AlMe2Cl adsorbed on GaN(0001), with OH on three in four of the top Ga atoms and H2O on the rest, molecular adsorbate, areal density 0.95 nm⁻²; HSE06-D3//r²SCAN+rVV10 (remark: not checked against measurements; the slab has an unscreened polarization field; the surface is metastable, as it has a lower form); adsorption energy referenced to ½ [Me2AlCl]2 -1.09 eV
one HF molecule on free-standing graphene with a divacancy whose 4 rim atoms are replaced by O; rev-vdW-DF2 on r²SCAN+rVV10 geometries (remark: r2SCAN+rVV10 missed its lab check on the few such cases measured); E_ads (physisorption, negative = bound) -0.300 eV
BH₃ adsorbed on hydroxylated m-HfO₂(-111), 2.3 terminal + 2.3 bridging OH nm⁻², molecular adsorbate, areal density 0.76 nm⁻²; ωB97M-V//r²SCAN+rVV10 (remark: not checked against measurements); E_ads (vs. ½ B₂H₆) -1.01 eV
AlCl3 adsorbed on hydroxylated α-Al2O3(0001), with 5.1 terminal OH and 5.1 bridging OH per nm², coverage 0.73 per nm², intact; r²SCAN+rVV10 (remark: not checked against measurements; a bond of the surface opens); E_ads (vs. ½ Al₂Cl₆) -1.94 eV